When the Ta6NbCo6 (10-11) surface in R-3m (film 4.2 angstroms in thickness) is calculated with r2SCAN meta-GGA (remark: doubtful), the surface energy is 3.0 J/m2.

When an indium-on-silver substitution in Pt2AuAg3 in P-3m1 (substituted fraction x = 1/18) is calculated with HSE06 hybrid DFT, the density of states within about 0.4 eV of the Fermi level is 0.322 states/eV per atom.

When ScAl3Ge2Se2 in I4/mmm is calculated with r2SCAN meta-GGA, the density of states within about 0.4 eV of the Fermi level is 0.280 states/eV per atom, the shear modulus (Hill average) is 37.07 GPa, the Young's modulus (Hill average) is 95.42 GPa, the energy of mixing from Sc2GeSe and Al2GeSe in the P4/mmm structure is 86.76 meV/atom, the Poisson's ratio (Hill average) is 0.287 and the longitudinal speed of sound in a polycrystal is 5.239 km/s.

When the (100) surface of Cd4HgSSe4 in Imm2 (6.4 Å film) is calculated with HISS, the theoretical band gap is 2.3 eV.

When a platinum-on-iridium substitution in IrRhCoAl3 in P4mm (substituted fraction x = 1/4) is calculated with vdW-DF-cx, the density of states within about 0.4 eV of the Fermi level is 0.370 states/eV per atom, the spin polarisation near the Fermi level is 9.34 %, the net spin moment of the cell is 1.468 μB and the largest spin moment on one atom is 0.445 μB.

When the (010) surface of TiBi2 in Fddd (7.6 Å film) is calculated with HISS, the work function is 4.3 eV.

When a (010)-oriented slab of RbAg2Cl3 (slab thickness of about 8 Å, indexed in the ordered cell, Ag atoms nearest the surface replaced with Na) is calculated with HISS, the theoretical band gap is 5.1 eV.

We ran r2SCAN meta-GGA on the HfZrSn (100) surface in P4/nmm (film 4.1 angstroms in thickness) and found that its mean distance to the nearest neighbour is 2.894 Å, its distance between the film's outermost nuclei is 2.798 Å and its shortest distance between two atoms is 2.869 Å.